Computed values

## CaRh3Ga2 (P6/mmm)
r2SCAN results
nearest neighbours (Rh–Ga): 2.49 Å
nearest neighbours (Ca–Ga): 3.23 Å

## Na3Ca2TcO6 (C2/m)
r2SCAN results
nearest neighbours (Tc–O): 1.96 Å
nearest neighbours (Ca–O): 2.32 Å
nearest neighbours (Na–O): 2.36 Å

## Ni4PdPt3 (P4mm)
r2SCAN results
nearest neighbours (Ni–Ni): 2.41 Å
nearest neighbours (Ni–Pd): 2.60 Å
nearest neighbours (Ni–Pt): 2.60 Å

## La2NiO6Os (R-3)
r2SCAN+U results
nearest neighbours (Os–O): 2.01 Å
nearest neighbours (Ni–O): 2.06 Å
nearest neighbours (La–O): 2.39 Å

## MnZr (Fd-3m)
r2SCAN results
nearest neighbours (Mn–Mn): 2.61 Å
nearest neighbours (Zr–Mn): 2.92 Å

## CoGe2PdY (I-4m2)
r2SCAN results
nearest neighbours (Co–Ge): 2.43 Å
nearest neighbours (Pd–Ge): 2.43 Å
nearest neighbours (Y–Ge): 3.17 Å

## As2HfRb2S6 (P-3)
r2SCAN+rVV10 results
nearest neighbours (As–S): 2.27 Å
nearest neighbours (Hf–S): 2.55 Å
nearest neighbours (Rb–S): 3.31 Å

## AuGe2Rh (R-3m)
r2SCAN results
nearest neighbours (Au–Ge): 2.47 Å
nearest neighbours (Rh–Ge): 2.52 Å

## C8H4O4Sn (C2)
r2SCAN+rVV10 results
nearest neighbours (H–C): 1.08 Å
nearest neighbours (C–O): 1.24 Å
nearest neighbours (C–C): 1.39 Å
nearest neighbours (Sn–O): 2.21 Å

## Ag2Y3 (I4/mmm)
r2SCAN results
nearest neighbours (Y–Ag): 3.13 Å

## AlGaLa2Ni2 (Pm)
r2SCAN results
nearest neighbours (Ni–Al): 2.56 Å
nearest neighbours (Ni–Ga): 2.60 Å
nearest neighbours (La–Ni): 2.91 Å

## C14H13ClO4 (P-1)
r2SCAN+rVV10 results
nearest neighbours (C–H): 1.08 Å
nearest neighbours (C–O): 1.21 Å
nearest neighbours (C–C): 1.36 Å
nearest neighbours (C–Cl): 1.74 Å

## BiCu2F8 (I422)
r2SCAN results
nearest neighbours (Cu–F): 1.82 Å
nearest neighbours (Bi–F): 2.33 Å

## BO8PTh2 (P2_1/c)
r2SCAN results
nearest neighbours (B–O): 1.45 Å
nearest neighbours (P–O): 1.52 Å
nearest neighbours (Th–O): 2.23 Å

## L12 GaPt3
r2SCAN results
nearest neighbours (Pt–Ga): 2.76 Å
nearest neighbours (Pt–Pt): 2.76 Å

## BiPd8 (I4/mmm)
r2SCAN results
nearest neighbours (Pd–Pd): 2.74 Å
nearest neighbours (Pd–Bi): 2.83 Å

## InVF2 (R-3m)
r2SCAN+U+rVV10 results
nearest neighbours (V–F): 2.09 Å
nearest neighbours (In–F): 3.18 Å

## Co3Cr2Ir3 (P-6m2)
r2SCAN results
nearest neighbours (Co–Ir): 2.58 Å
nearest neighbours (Cr–Co): 2.59 Å
nearest neighbours (Cr–Ir): 2.60 Å

## MoTa5 (P4/mmm)
r2SCAN results
nearest neighbours (Ta–Mo): 2.79 Å
nearest neighbours (Ta–Ta): 2.84 Å

## Pd2PtBi (Pmma)
r2SCAN results
nearest neighbours (Pt–Pt): 2.86 Å
nearest neighbours (Pd–Bi): 2.87 Å
nearest neighbours (Pd–Pd): 2.87 Å
nearest neighbours (Pd–Pt): 2.87 Å
nearest neighbours (Pt–Bi): 2.87 Å

## RhSb2Zr6 (P-62m)
r2SCAN results
nearest neighbours (Zr–Rh): 2.67 Å
nearest neighbours (Zr–Sb): 3.01 Å

## Fe2NbS3 (P21/m)
r2SCAN+rVV10 results
nearest neighbours (Fe–S): 2.31 Å
nearest neighbours (Nb–S): 2.41 Å

## AsCoHY (P4/nmm)
r2SCAN results
nearest neighbours (Y–H): 2.31 Å
nearest neighbours (Co–As): 2.33 Å

## Cs3GaTe3 (C2/m)
r2SCAN+rVV10 results
nearest neighbours (Ga–Te): 2.60 Å
nearest neighbours (Cs–Te): 3.70 Å